Calculations on an O atom (bonded to 1 In and 2 Ga; 3.03 Å from the defect) at an O vacancy (charge +2; the missing O was bonded to 3 Ga; nearest metals Ga at 1.6 Å, Ga at 2.3 Å, Ga at 3.0 Å, Ga at 3.2 Å and Ga at 3.3 Å) in a-In–Ga–Zn–O with cation ratio In:Ga:Zn = 1:4:1 with LAK on r²SCAN geometries (remark: such values missed their lab check; a learned potential made the glass; includes a lasting rearrangement of the glass) yield a ¹⁷O C_Q of 4.24 MHz.
With HSE06 on r²SCAN geometries, we obtain for an O atom (bonded to 2 In and 1 Ga at 1.91 to 2.12 Å) in a-InGaO (In:Ga = 3:1) (pristine structure from quench run 6) (remark: such values missed their lab check; a learned potential made the glass) a ¹⁷O C_Q of 5.01 MHz.
Calculations on an O atom (bonded to 1 In and 2 Ga; 3.34 Å from the defect) at interstitial H (charge -1; as a hydroxyl; nearest metals In at 2.3 Å, Ga at 2.5 Å, Ga at 2.6 Å, Ga at 2.7 Å and Zn at 3.0 Å) in a-In–Ga–Zn–O with cation ratio In:Ga:Zn = 2:3:1 with LAK on r²SCAN geometries (remark: such values missed their lab check; a learned potential made the glass; metals trap two of the electrons, and in HSE06 such forms are almost never as stable as charge +1; includes a lasting rearrangement of the glass) yield a ¹⁷O C_Q of 4.53 MHz.
Calculations on an O atom (neighbours Zn at 2.03 Å (which has 5 O), In at 2.05 Å (4 O), In at 2.11 Å (4 O); 2.75 Å from the defect) at an O vacancy holding two H (charge 0; as two H on metals; the missing O was bonded to 4 In; nearest metals In at 2.1 Å, In at 2.2 Å, In at 2.3 Å, In at 2.4 Å and Ga at 3.2 Å) in a-In–Ga–Zn–O with cation ratio In:Ga:Zn = 4:1:1 with r²SCAN (remark: such values missed their lab check; a learned potential made the glass) yield a ¹⁷O C_Q of 5.83 MHz and a η (EFG) of 0.33.
With HSE06 on r²SCAN geometries, we obtain for an O atom (bonded to 4 Zn; 2.98 Å from the defect) at interstitial H (charge +1; as a hydroxyl; nearest metals Zn at 2.3 Å, Zn at 2.4 Å, Zn at 2.5 Å, Zn at 2.6 Å and Zn at 3.1 Å) in a-InZnO (In:Zn = 1:5) (remark: such values missed their lab check; a learned potential made the glass) a ¹⁷O C_Q of 2.73 MHz.
With HSE06 on r²SCAN geometries, we obtain for an O atom (bonded to 1 In and 3 Zn; 3.34 Å from the defect) at an O vacancy with one H 4.2 Å away (charge -1; as H on metal; the missing O was bonded to 4 Zn; the metals nearest to the vacant site are Zn at 1.5 Å, Zn at 1.7 Å, In at 2.1 Å, Zn at 2.7 Å and Zn at 3.3 Å) in a-In–Ga–Zn–O with cation ratio In:Ga:Zn = 1:1:4 (remark: such values missed their lab check; a learned potential made the glass; it may ionize in a larger cell; metals trap two of the electrons, and in HSE06 such forms are almost never as stable as charge +1) a ¹⁷O C_Q of 3.05 MHz.
Calculations on an O atom (bonded to 2 Ga and 1 Zn at 1.85 to 1.93 Å) in a-In–Ga–Zn–O with cation ratio In:Ga:Zn = 1:3:6 (pristine structure from quench run 5) with r²SCAN (remark: such values missed their lab check; a learned potential made the glass) yield a ¹⁷O C_Q of 4.39 MHz and a η (EFG) of 0.41.
With HSE06 on r²SCAN geometries, we obtain for an O atom (bonded to 2 In and 1 Zn; 2.89 Å from the defect) at an O vacancy with one H 3.5 Å away (charge -1; as H on metal; the missing O was bonded to 3 In and 1 Ga; the metals nearest to the vacant site are In at 1.6 Å, In at 1.8 Å, In at 2.2 Å, Zn at 3.5 Å and Ga at 3.6 Å) in amorphous-phase InGaZnO4 (remark: such values missed their lab check; a learned potential made the glass; metals trap two of the electrons, and in HSE06 such forms are almost never as stable as charge +1) a ¹⁷O C_Q of 5.32 MHz.